Al3N8Sc5 in P-6m2, 25% unlike-species pairs, P-6m2 ordering / PET-MAD-S 1.6 (machine-learned potential) / heat of formation: -1.81 eV per atom
rhombohedral LaFeO3 in R-3c, -4.5% biaxial strain in the (0001) plane / PBE / a-axis lattice constant: 5.369 Å / c lattice constant: 13.65 Å / ρ_calc: 7.096 g/cm3 / average nearest-neighbor distance: 2.032 Å / minimum first-shell coordination distance d_min of La: 2.362 Å / longest center-to-vertex distance in the La coordination polyhedron: 2.362 Å [measured: unstrained LaFeO3 (perovskite, Pnma): density 6.631 g/cm³ (from unit-cell volume)]